crystal, space group, method, remark, net magnetic moment μ [μ_B/atom]
ZnSiO₂, R3̄m, r2SCAN, -, 0.00
SiAs₂S₅, P2₁/c, r2SCAN, -, 0.00
SrIn₂RuO₆, R3, r2SCAN, the magnetic order is undecided, 0.20
RhVS₃, P3m1, r2SCAN+rVV10, -, 0.00
Li₇O₂, P3̄m1, r2SCAN, -, 0.00
Ni₂Fe₂O₃(TeO₃)₂, P321, r2SCAN+U+rVV10, -, 0.00
Ba3BiP, Pnma, r2SCAN+rVV10, -, 0.00
TiNbCrMnNi, P4/nmm, r2SCAN, -, 0.00
MgZnBeO₃, Pbca, r2SCAN, -, 0.00
MnSi₂B₂O₈, Pnma, r2SCAN+U, the magnetic order is undecided, 0.00
Mg2Os2O7, I4122, r2SCAN, -, 0.00
Zn₄SiN₄, Pnma, r2SCAN, -, 0.00